Simulation summary

Compound  Symmetry  Case  Method  Average nearest-neighbor outward relaxation at the defect site [Å]  Largest displacement magnitude among host-lattice atoms [Å]
vulcanite (CuTe)  -  neutral Cu vacancy, 32-atom cell  PBE+D3(BJ)  -0.088  0.165
cubic Co2Hf  Fd-3m  neutral Hf vacancy, 24-atom cell  PBEsol  -0.043  0.443
monoclinic ordered GaP0.4As0.6  Cm  neutral P vacancy, 30-atom cell  r2SCAN  -0.171  0.584
In5As3Sb2  Cm  neutral As-on-Sb antisite (site 1 of 2), 30-atom cell  PBEsol  -0.136  0.139